Calculated properties

Within RPBE, O2 adsorbed on TiN(111), with a full layer of O in the places of the next N (coverage 1.08 per nm², intact) (remark: an idealized termination; at best metastable, as a reacted form is lower in r2SCAN+rVV10; a bond of the surface opens) is found to have a shortest bond from adsorbate O to surface Ti of 1.81 Å. Within ωB97M-V//ωB97X-D3(BJ), the gas-phase protolysis SiH2Cl2 + CH3CH(CH3)OH → SiHCl2OCH(CH3)2 + H2 is found to have a reaction enthalpy at 298 K of -112.7 kJ/mol, a Gibbs energy of reaction at 100 °C and 1 bar of -92.6 kJ/mol, a Gibbs energy of reaction at 200 °C and 1 bar of -86.8 kJ/mol, a Gibbs energy of reaction at 300 °C and 1 bar of -81.1 kJ/mol and a Gibbs energy of reaction at 400 °C and 1 bar of -75.6 kJ/mol. An Al substitutional on Ba (AlBa) in rhombohedral BaTiO3 (space group No. 160) was studied in DFT (r2SCAN), where its Bader charge of the Al atom (defect charge +1) equals 2.55 e. Within LDA on r2SCAN+rVV10 geometries, (001)-oriented polar orthorhombic Hf0.5Zr0.5O2 (space group Pca2_1) between short-circuited (110)-oriented tungsten electrodes (8 cation monolayers of ordered alloy, misfit taken up by straining the bcc W, abrupt interfaces, no domain walls, 1/2 ML of F added at the top interface (ML = one per outermost cation), upward polarization referred to cubic fluorite) (remark: not checked against measurements) is found to have a shift of the top interface's electron barrier from the stoichiometric interface's of 0.05 eV. Within HSE06 at r2SCAN's lattice, Ge on Si's site next to interstitial F in diamond cubic Si (space group Fd-3m) (charge +1, C1 but nearly Cs symmetry) is found to have a mean distance from F to 2 Si neighbours (for the defect's F, 64-site cell, one k-point) of 1.741 Å. Within DFT (PBEsol), TiO2 (anatase) (biaxially strained (001) film, ε = +0.5%, space group I41/amd) (remark: not checked against measurements) is found to have a lowest zone-center optical phonon (24-atom cell, no LO-TO splitting) of 68 cm-1 and a highest zone-center optical phonon (24-atom cell, no LO-TO splitting) of 798 cm-1. A C–Al defect pair (CO–AlSi) in low quartz (SiO2) (charge +1, C1 symmetry, local vibrational mode: the only one, mainly a stretch of O-C) was studied in PBEsol at r2SCAN's lattice (remark: its lab check passed, but had no case like this), where its harmonic wavenumber equals 1450 cm-1. Vacancy-assisted Sn migration in TiAl3 (space group No. 139) (replacing aluminum, with an aluminum-site vacancy as its partner) was studied in RPBE on r2SCAN geometries (remark: not checked against measurements; an upper bound; activation energies built on it missed their lab check), where its migration barrier (within the (001) plane) equals 0.87 eV, its upper bound on the migration barrier (in all three dimensions) equals 1.42 eV and its top of the highest hop in which the guest moves (above the lowest guest-vacancy pair) equals 0.66 eV. An O atom (bonded to 2 Si at 1.67 to 1.71 Å and 2 Hf at 2.47 to 2.52 Å; 0.3 Å into the amorphous SiO2 from the interface) in a stack of HfO2 (orthorhombic, (100) orientation) on SiO2 (amorphous) was studied in hybrid DFT (HSE06) (remark: one small model of the interface), where its intrinsic-atomic-orbital (IAO) charge of O (ground state) equals -0.87 e. The reaction O-[C4H12NSi]* + MoO2Br2 → O-MoOBr2(O[C4H12NSi])* at a full inhibitor layer of bis(dimethylamino)dimethylsilane (bound by SiMe2(NMe2)2 + H* → SiC4H12N* + C2H7N; 1.8 per nm²) on a-Al2O3 slab with 7.2 surface OH per nm² (1.11 nm² of surface per supercell) was studied in rev-vdW-DF2//r2SCAN+rVV10 (remark: not checked against measurements; from a constrained structure, not a true saddle; one patch of a glass that a learned potential made; the slab has a lower form), where its transition-state energy (relative to the separated reactants) equals 1.27 eV and its activation barrier (from the adsorbed state) equals 2.30 eV. An O atom (bonded to 1 In and 3 Zn; 3.27 Å from the defect) at an O vacancy (charge 0; the missing O was bonded to 1 In and 3 Zn; nearest metals Zn at 1.4 Å, Zn at 1.8 Å, Zn at 1.9 Å, In at 2.3 Å and Zn at 3.0 Å) in amorphous In-Zn-O with In:Zn = 1:1 was studied in HSE06 on r2SCAN geometries (remark: such values missed their lab check; a learned potential made the glass), where its quadrupole coupling C_Q of ¹⁷O equals -2.39 MHz. Within ωB97M-V//ωB97X-D3(BJ), gaseous CH3SiCl2SiCl2 (remark: not checked against measurements) is found to have an adiabatic ionization energy of 7.17 eV. the N + K system (two neutral atoms in free space) (lowest-energy state found, classical scattering from the repulsive branch, K incident on N at rest, as a function of laboratory energy) was studied in scalar-relativistic r2SCAN (remark: not checked against measurements), where its nuclear stopping cross section (at 379 eV) equals 298 eV Å², its nuclear stopping cross section (at 1137 eV) equals 519 eV Å², its nuclear stopping cross section (at 3791 eV) equals 735 eV Å² and its nuclear stopping cross section (at 11374 eV) equals 866 eV Å². Within PBEsol + non-self-consistent spin-orbit coupling on rescaled r2SCAN geometries, a freestanding 3.02-nm-thick (0001)-oriented thin film of MoP (space group No. 187) (thickness 19 atomic layers, two P-terminated surfaces, T = 300 K, I ∥ [11-20]) (remark: not checked against measurements) is found to have a ballistic conductance per width of 21.9 G₀/nm, a ballistic conductance per cross-sectional area of 0.566 ×10¹⁵ S/m², a ratio to the bulk's ballistic conductance per area of 0.902 and a ratio to the bulk's conductivity (at the same constant relaxation time) of 0.668. Within r2SCAN+rVV10//rev-vdW-DF2, the reaction NCH2CHN* → NCHCHN* + H* on Al/Ni-terminated NiAl(110) (remark: not checked against measurements) is found to have a reaction energy (each species adsorbed separately) of -0.12 eV. Within DFT (r2SCAN), an O atom (bonded to 1 In, 1 Ga and 1 Zn; 3.99 Å from the defect) at an O vacancy holding one H (charge -1; as H on metal; the missing O was bonded to 2 In, 1 Ga and 1 Zn; nearest metals In at 1.3 Å, In at 2.1 Å, Ga at 2.3 Å, Zn at 2.7 Å and Ga at 3.4 Å) in amorphous InGaZnO4 quenched at 3 K/ps (remark: not checked against measurements; a learned potential made the glass; metals trap two of the electrons, and in HSE06 such forms are almost never as stable as charge +1; without the cell's charged background, about 0.2 eV higher per unit of positive charge; with the core hole its sign may differ) is found to have an initial-state O 1s binding-energy shift (relative to its element's mean in the defect-free film) of 0.07 eV and an initial-state O 1s binding-energy shift (relative to the same atom without the defect) of 0.07 eV. Within LAK + Boltzmann transport with a constant mean free path, Cs2Cu5Se4 (space group Cmcm) (r2SCAN structure, axes a < c < b) (remark: the same calculation in r2SCAN missed its lab check; so anisotropic that a polycrystal's value can lie far from the mean; numerically unsure, as it hardly conducts in one direction) is found to have an apparent carrier density from the size of the mean Hall coefficient at 295 K of 0.101 ×10²² cm⁻³. Within ωB97X-D3(BJ), the precursor complex in the gas-phase ligand metathesis of RhF6 with Al(CH3)2Cl giving RhClF5 and Al(CH3)2F (quartet spin state) is found to have a Rh-F distance (bond that the reaction breaks) of 2.00 Å, a Rh-F Mayer bond order (bond that the reaction breaks) of 0.42, a Al-Cl distance (bond that the reaction breaks) of 2.10 Å, a Al-Cl Mayer bond order (bond that the reaction breaks) of 1.18, a Rh-Cl distance (bond that the reaction forms) of 4.24 Å and a Rh-Cl Mayer bond order (bond that the reaction forms) of 0.00. Within LAK on r2SCAN geometries, an O atom (bonded to 2 In and 1 Ga at 1.82 to 2.08 Å) in amorphous indium gallium zinc oxide with an atomic ratio of In:Ga:Zn = 2:1:1 (defect-free, melt-quenched sample 4) (remark: such values missed their lab check; a learned potential made the glass) is found to have a quadrupole coupling C_Q of ¹⁷O of 3.36 MHz. o-HfO2 (Pca2₁, polar) ((101) film, +1% biaxial strain, single domain, axis 1 = long axis, axis 3 ∥ P (fluorite reference)) was studied in DFT (PBEsol) (remark: not checked against measurements), where its elastic constant C11 equals 369 GPa, its elastic constant C22 equals 400 GPa, its elastic constant C33 equals 386 GPa, its elastic constant C23 equals 126 GPa, its elastic constant C13 equals 109 GPa and its elastic constant C12 equals 137 GPa. Within B2GP-PLYP-D3(BJ)//ωB97X-D3(BJ), the gas-phase dissociative ionization e⁻ + RuCp(dmpd) → Ru(dmpd)⁺ + Cp + 2 e⁻ (dmpd: 2,4-dimethylpentadienyl) (remark: not checked against measurements) is found to have a thermochemical threshold energy at 0 K of 11.19 eV. Within RPBE, AlB2-type NbB2 (space group P6/mmm) is found to have a lattice constant a of 3.124 Å and a lattice constant c of 3.342 Å. Experimentally, it has a = 3.102, c = 3.285 Å (hexagonal). Within r2SCAN with a full core hole, an O atom (neighbours Ga at 1.82 Å (which has 4 O), In at 2.08 Å (5 O), In at 2.13 Å (5 O); 2.39 Å from the defect) at an O vacancy (charge +2; the missing O was bonded to 4 In; nearest metals In at 2.4 Å, In at 2.5 Å, In at 2.6 Å, In at 3.1 Å and In at 3.2 Å) in amorphous In-Ga oxide (In:Ga = 3:1) (1 eV broadening, energy scale calibrated to ZnO's measured peak) (remark: such values missed their lab check; a learned potential made the glass; includes a lasting rearrangement of the glass) is found to have an onset of the O K-edge absorption (where the cross-section reaches 0.25 Mb) of 531.95 eV, a centroid of the O K-edge absorption (over 528 to 548 eV) of 538.54 eV, a peak energy of the O K-edge absorption (1st of 3 peaks) of 534.6 eV, a peak energy of the O K-edge absorption (2nd of 3 peaks) of 539.1 eV and a peak energy of the O K-edge absorption (3rd of 3 peaks) of 543.5 eV. Within DFT (r2SCAN), an Y substitutional on La (YLa) in hexagonal La2O3 (lowest-energy structure taken separately for each charge) (remark: not checked against measurements) is found to have a relaxation volume (charge 0) of -7.2 Å³, a slope of the formation energy with tensile biaxial strain in the (001) plane (charge 0) of 72 meV/% and a slope of the formation energy with tensile strain under uniaxial stress along [100] (charge 0) of 14 meV/%. the gas-phase reaction AuCl(PH3) → AuCl + PH3 was studied in PBE0-D3(BJ), where its Au-P distance to the leaving ligand in the reactant equals 2.207 Å, its total Wiberg-Mayer bond order to the leaving ligand equals 0.63, its relaxed force constant of the bond that breaks equals 236 N/m, its Bader charge on the leaving ligand in the reactant equals 0.40 e and its electronic dissociation energy to unrelaxed fragments equals 249 kJ/mol. gaseous GeMe3 (name: trimethylgermanium) was studied in ωB97M-V without VV10//ωB97X-D3(BJ), where its dipole moment equals 0.50 D. Within transition-state theory with Eckart tunneling on ωB97M-V//ωB97X-D3(BJ), the gas-phase reaction Mo(CO)5 + Si(OH)2(OSiH3)2 → MoH(OSi(OH)(OSiH3)2)(CO)5 (second reactant: a molecular model of a geminal silanol; surface modeled: silica) (remark: not checked against measurements) is found to have a log10 of the rate constant in cm³ molecule⁻¹ s⁻¹ (100 °C, high-pressure limit) of -24.6, a log10 of the rate constant in cm³ molecule⁻¹ s⁻¹ (200 °C, high-pressure limit) of -22.9, a log10 of the rate constant in cm³ molecule⁻¹ s⁻¹ (300 °C, high-pressure limit) of -21.7 and a log10 of the rate constant in cm³ molecule⁻¹ s⁻¹ (400 °C, high-pressure limit) of -20.9. Within HSE06 on r2SCAN+rVV10 geometries, the 180° (100) domain wall of tetragonal PbTiO3 (held at its room-temperature lattice) (remark: not checked against measurements; may not be converged with the cell's length) is found to have a barrier for the whole wall to move one step of 117.4 mJ/m². Gd- and Nb-codoped o-ZrO2 (Pca2₁), Gd at 12.5% and Nb at 12.5% of the cation sublattice (zero stress, single Zr24Gd4Nb4O64 SQS, single domain, axis 1 ∥ long axis, axis 3 ∥ P (fluorite reference)) was studied in DFT (LDA) (remark: not checked against measurements), where its piezoelectric constant d33,f of a clamped film (along c) equals -6.68 pm/V. Within PBEsol ΔSCF on r2SCAN+rVV10 geometries, a surface Mo atom (bonded to O and 10 Mo, and to Br of the adsorbate; 1.0 Å below the adsorbate-free surface's top heavy atom; one of 3 alike) beside intact adsorbed HfBr4 on Mo(110) with one threefold-site O atom per two top-layer Mo atoms (2×1 periodicity) (surface coverage 0.89 nm⁻²) (remark: its lab check passed, but had no case like this; partly dissociated, with a bond stretched by over 18%) is found to have a core-level Mo 3d5/2 binding energy (from the Fermi level, calibrated to one measured line) of 228.02 eV and a core-level Mo 3d5/2 binding-energy shift (relative to the substrate's own line) of 0.13 eV. Within DFT (r2SCAN), Si3N4 (space group No. 176) (β-Si3N4-type phase, compressive loading in the [0001] direction, remaining stresses relaxed to zero) (remark: past the first instability in r2SCAN) is found to have a strain energy (at 24% compressive strain) of 1661.4 meV/atom, a strain energy (at 25% compressive strain) of 1846.1 meV/atom and a strain energy (at 25.5% compressive strain) of 1936.5 meV/atom. the decomposition of surface-bound Ta(C2H5)(CH3)3Cl to surface-bound Ta(CH3)3Cl and C2H5 on aluminum-terminated Al3Ta(110) was studied in harmonic transition-state theory on r2SCAN+rVV10//rev-vdW-DF2 (remark: the same calculation in rev-vdW-DF2 missed its lab check on barriers), where its log10 of the forward rate constant in s⁻¹ (200 °C) equals 8.6, its log10 of the forward rate constant in s⁻¹ (300 °C) equals 9.3, its log10 of the forward rate constant in s⁻¹ (400 °C) equals 9.8 and its log10 of the backward rate constant in s⁻¹ (300 °C, per site at unit coverages) equals -0.5.